{"formula": "clean c-TaN(100) with a distorted structure", "case": "surface Ta atom (bonded to 5 N, and to O of the adsorbate; level with the adsorbate-free surface's top heavy atom) beside intact adsorbed NO, adsorption density 0.65 nm⁻²", "xc": "r2SCAN+rVV10", "remark": "the thin slab distorts; the surface is metastable, as it has a lower form; a bond of the surface opens", "shortest Ta-N bond distance [Å]": 1.98, "maximum Ta–N bond length [Å]": 2.59, "tantalum–oxygen bond distance to the adsorbate [Å]": 1.99}